Simulation summary

1. Nb in Im-3m, +1.6% biaxial strain in the (110) plane: r²SCAN DOS near EF (about ±0.2 eV) 1.487 states/eV per atom, average electron speed at the Fermi level 5.652 10⁵ m/s, E(ε) − E(0) 2.816 meV atom⁻¹, average of the two in-plane principal stresses (tension taken as positive) 1.462 GPa
2. Ga2ZnBa in Cmcm, orthorhombic: HSE12s DOS near EF (about ±0.2 eV) 0.261 states/eV per atom
3. CdInZr4C2 in P-6m2, hexagonal: r²SCAN-L DOS near EF (about ±0.2 eV) 0.551 states/eV per atom
4. Sc4SiGeS2 in Cmmm, orthorhombic: OFR2 DOS near EF (about ±0.2 eV) 0.216 states/eV per atom
5. NiInCo4 in P-6m2, hexagonal: DFT-LDA DOS near EF (about ±0.2 eV) 0.958 states/eV per atom, spin polarization around the Fermi energy -58.62 %, Voigt–Reuss–Hill shear modulus 80.71 GPa, Hill Young's modulus EH 212.8 GPa, elastic constant C11 292.8 GPa, elastic constant C12 160.2 GPa
6. La4O3 in I4/mmm, -1% biaxial strain in the (001) plane: optB88-vdW DOS near EF (about ±0.2 eV) 0.673 states/eV per atom
7. RhNi2Cu5 in C2/m: AM05 DOS near EF (about ±0.2 eV) 1.133 states/eV per atom
8. FeCrV in P4/nmm, tetragonal: LAK (remark: doubtful) DOS near EF (about ±0.2 eV) 0.413 states/eV per atom, spin polarization around the Fermi energy 8.60 %, maximum local spin moment 2.802 Bohr magnetons
9. AlAs2GaN4 in I-4, tetragonal, on the lattice of AlIn2GaN4: r²SCAN DOS near EF (about ±0.2 eV) 0.213 states/eV per atom
10. Al6AgPtRu2 in Amm2, orthorhombic: BEEF-vdW DOS near EF (about ±0.2 eV) 0.156 states/eV per atom
11. MnFeGe in Pmmn, at 6 GPa: r²SCAN DOS near EF (about ±0.2 eV) 0.383 states/eV per atom, spin polarization around the Fermi energy -36.19 %, maximum local spin moment 3.227 Bohr magnetons
12. Sc4SeTe5 in Imm2, orthorhombic: GGA-PBEsol DOS near EF (about ±0.2 eV) 0.499 states/eV per atom
13. CuV2Ti in P4mm, tetragonal: DFT-LDA DOS near EF (about ±0.2 eV) 1.160 states/eV per atom, average electron speed at the Fermi level 2.468 10⁵ m/s
14. In3Pd4Y2 in P-3m1, trigonal: HSE DOS near EF (about ±0.2 eV) 0.332 states/eV per atom
15. Cr3C2 in Cmcm, -1.2% uniaxial strain along [010]: HSE12 DOS near EF (about ±0.2 eV) 0.342 states/eV per atom, E(ε) − E(0) 1.849 meV atom⁻¹, uniaxial stress (tension positive) -5.857 GPa
16. Sc3AsSeS in Imm2, orthorhombic: HSE12s DOS near EF (about ±0.2 eV) 0.367 states/eV per atom
17. GaInCr8 in P4/m, tetragonal: GGA-PBEsol DOS near EF (about ±0.2 eV) 0.254 states/eV per atom, maximum local spin moment 1.150 Bohr magnetons
18. Bi2TmO4Cl in P4/mmm, tetragonal: HSE DOS near EF (about ±0.2 eV) 0.376 states/eV per atom, spin polarization around the Fermi energy -100 %, maximum local spin moment 1.944 Bohr magnetons
19. SnCo7 in Fm-3m, cubic: OFR2 DOS near EF (about ±0.2 eV) 0.995 states/eV per atom, spin polarization around the Fermi energy -65.46 %, maximum local spin moment 1.792 Bohr magnetons
20. TiCo2Si2 in I4/mmm, tetragonal: r²SCAN+SOC DOS near EF (about ±0.2 eV) 0.487 states/eV per atom
21. InIr2Y in P63/mmc, hexagonal: MS-B86bl (remark: doubtful: the average over energy may be far from the value at the Fermi level itself, and can even change the other way) DOS near EF (about ±0.2 eV) 0.990 states/eV per atom
22. AuAgCe2Ge2 in P3m1, trigonal: PBEsol+SOC DOS near EF (about ±0.2 eV) 2.819 states/eV per atom, maximum local spin moment 0.775 Bohr magnetons, magnitude of the largest atomic orbital magnetic moment 0.623 Bohr magnetons
23. LaAuZn2Si in Imm2: mBEEF DOS near EF (about ±0.2 eV) 0.342 states/eV per atom
24. Tl3Co2Mn in P4/mmm, tetragonal: PBEsol+SOC DOS near EF (about ±0.2 eV) 0.929 states/eV per atom, maximum local spin moment 3.384 Bohr magnetons, magnitude of the largest atomic orbital magnetic moment 0.074 Bohr magnetons